DFT results

We ran HSE06 on an As dopant on a Si site next to a C vacancy (AsSi–VC) in 4H-carborundum (in its lowest form at each charge) (remark: not checked against measurements) and found that its lowest eigenvalue of the elastic dipole tensor in charge state -1, with the Fermi level at the VBM (positive for lattice expansion) is -16.4 eV, its median eigenvalue of P_ij for q = -1 and E_F = E_v (positive = lattice expansion) is 7.7 eV and its largest principal elastic dipole component, q = -1, Fermi level referenced to and set at the VBM (positive sign for lattice dilation) is 13.1 eV.
When a P dopant on a Hf site (PHf) in baddeleyite-type hafnium dioxide (in its lowest form at each charge) is calculated with HSE06 (remark: not checked against measurements), the lowest eigenvalue of the elastic dipole tensor in charge state -1, with the Fermi level at the VBM (positive for lattice expansion) is 0.8 eV, the median eigenvalue of P_ij for q = -1 and E_F = E_v (positive = lattice expansion) is 5.4 eV and the largest principal elastic dipole component, q = -1, Fermi level referenced to and set at the VBM (positive sign for lattice dilation) is 12.1 eV.